Formula  Case  Functional  Remark  Result
amorphous HfO₂ with 6.7 OH/nm²  tetrakis(dimethylamido)hafnium adsorbed on a full inhibitor layer of benzoic acid (bound by PhCOOH + OH* → C7H5O2* + H2O; 5.0 per nm²), cell footprint 1.19 nm²  transition-state theory on rev-vdW-DF2//r2SCAN+rVV10  not checked against measurements; one patch of a glass that a learned potential made; with estimated vibrations  decadic logarithm of the molecular desorption rate constant in s⁻¹ at 150 °C 12.6
clean tungsten (110) surface  H2O adsorbed on a full inhibitor layer of butyltrihydroxysilane (bound by Si(nBu)(OH)3 → SiC4H11O3* + ½ H2; 5.4 per nm²), supercell area 1.48 nm², p_gas = 10 Pa  transition-state theory on rev-vdW-DF2//r2SCAN+rVV10  r2SCAN+rVV10 missed its lab check on layers' densities and losses; includes a rearrangement of the surface  log10 of the equilibrium fractional coverage by the intact molecule at 250 °C, ignoring reactions -6.5
clean TiN (100) facet  reaction [C7H8N]* + MoO2Cl2 → Cl* + [C7H8N]MoO2Cl at a full inhibitor layer of p-toluidine (bound by toluidine → C7H8N* + ½ H2; 5.6 per nm²), supercell area 1.78 nm², p_gas = 10 Pa  transition-state theory on optB88-vdW//r2SCAN+rVV10  not checked against measurements; from a constrained structure, not a true saddle; other bonds change too; the final products' energy is unknown; the top may be a constrained point on the way into the layer; with estimated vibrations  log10 of the site-normalized net reaction rate in s⁻¹ at 250 °C, with competing channels neglected -47.9; log10 of the site-normalized net reaction rate in s⁻¹ at 400 °C, with competing channels neglected -37.7; log10 of the site-normalized net reaction rate in s⁻¹ at 550 °C, with competing channels neglected -31.2
amorphous SiO₂ with 4.1 OH/nm²  reaction O-[C6H15Si]* + Ru(EtCp)2 → O-Ru(EtCp)* + [C6H15Si]EtCp (Ru(EtCp)2 = bis(ethylcyclopentadienyl)ruthenium) at a full inhibitor layer of (tert-butyl)(dimethylamino)dimethylsilane (bound by SiMe2(tBu)(NMe2) + H* → SiC6H15* + C2H7N; 2.1 per nm²), less one molecule per cell,, supercell area 1.45 nm², p_gas = 10 Pa  transition-state theory on r2SCAN+rVV10  not checked against measurements; from a constrained structure, not a true saddle; one patch of a glass that a learned potential made; the slab has a lower form; with estimated vibrations  lg(A/s⁻¹) for the forward reaction of the adsorbed reactant, T = 250 °C 11.1; log10[k(250 °C)/s⁻¹] for the adsorbed precursor state reacting -37.8